Calculated properties

Task: estimate the MACE-MPA-0 (machine-learned potential) result for tetragonal Cr8Co [I4/mmm].
Answer: formation energy 0.1 eV/atom